Computed values

| Crystal | Symmetry | Functional | Remark | E_form [eV per atom] | experimental value |
|---|---|---|---|---|---|
| Ca2 La1 Nb1 O6 | I4/m | DFT-PBEsol | - | -3.0 | - |
| BaAsSi | P-6m2 | AM05 | - | -0.5 | - |
| Ca2ScNbO6 | Fm-3m | DFT-HSE06 | - | -3.1 | - |
| InGaAl2Sb4 | Cm | mBEEF | - | -0.2 | - |
| Bi1 Ti1 Zn1 | I4/mmm | r2SCAN+SOC | - | -0.2 | - |
| Cu1 Nb1 | P4/mmm | DFT-r2SCAN | - | 0.1 | - |
| CaWO4 | I41/amd | DFT-PBEsol | - | -2.6 | CaWO4 (scheelite, I41/a): formation enthalpy = -1645.2 kJ/mol (298.15 K) |
| In1 O4 P1 | I-4 | optB86b-vdW | doubtful: it includes the strain energy of another functional's geometry | -2.0 | - |
| Co4Sb4TeSe3 | R3 | PET-OMat-S (machine-learned potential) | - | -0.3 | - |
| Mg3Cd2HgTe6 | P3m1 | r2SCAN+SOC | doubtful: it includes the strain energy of another functional's geometry | -0.7 | - |
| Co1 Cu2 O4 Pb1 | P4/mmm | optB86b-vdW | doubtful: it includes the strain energy of another functional's geometry | -0.8 | - |
| Ga1 In3 S4 Te2 | Cm | optPBE-vdW | - | -0.6 | - |
| Li4ZnN2 | R-3m | vdW-DF2 | - | -0.6 | - |
| Ga1 Os1 Zr1 | P-62m | DFT-PBEsol | - | -0.6 | - |
| As1 Ca2 Rh3 | R-3m | r2SCAN+rVV10 | - | -0.7 | - |
| Ag1 La1 Mg1 Pd1 | R3m | DFT-r2SCAN | - | -0.5 | - |
| Au2 Nb3 Ta1 | Amm2 | DFT-r2SCAN | - | -0.1 | - |
| Al2 As1 O8 V1 | F-43m | AM05 | - | -2.0 | - |
| Cd4 Mg1 Se2 Te3 | Imm2 | DFT-HSE06 | - | -0.7 | - |
| Au2 Hg1 S3 Si1 Te1 | Cm | DFT-r2SCAN | - | -0.2 | - |
| Ag2 S2 Se2 Si1 Zn1 | C2 | r2SCAN+D3(BJ)-ATM | - | -0.6 | - |
| I6 Mg1 Rh1 Tl1 | P312 | DFT-HSE06 | - | -0.8 | - |
| Br6 K2 La1 Rb1 | R3 | DFT-HSE06 | - | -2.1 | - |
| Al1 As1 P1 Tl1 | P3m1 | WC | - | -0.1 | - |
| Ca1 Ni3 Sc2 | P4/mmm | SevenNet-l3i5 (machine-learned potential) | - | -0.4 | - |
| Sr2PdSe | R-3m | MS2 | doubtful: it includes the strain energy of another functional's geometry | -1.2 | - |
| Ge3 Si2 Sn5 | Cm | PET-MAD-S 1.6 (machine-learned potential) | - | 0.1 | - |
| Au1 Si1 Sr2 | Amm2 | MACE-MPA-0 (machine-learned potential) | - | -0.5 | - |
| AgPF4 | P4/mmm | DFT-r2SCAN | - | -1.4 | - |
| Ga1 In4 P4 Sb1 | Imm2 | PET-MAD-S 1.6 (machine-learned potential) | - | -0.3 | - |
| N1 Y2 | R-3m | rVV10 | - | -1.2 | - |
| Ba4 Cu1 Zn1 | P4/mmm | DFT-r2SCAN | - | 0.0 | - |